Calculated properties

| Formula | Symmetry | Functional | Formation energy [eV/atom] | experiment |
|---|---|---|---|---|
| MgO6VY2 | R-3, no. 148 | r²SCAN+U | -3.32 | - |
| Ca3Ni2P4Zn2 | P-3m1, no. 164 | r2SCAN meta-GGA | -0.93 | - |
| K2SO3 | P-3m1 | r2SCAN meta-GGA | -1.86 | formation enthalpy = -273.2 kcal/mol |
| BiGe2HfO8 | I-4m2, no. 119 | r2SCAN meta-GGA | -2.07 | - |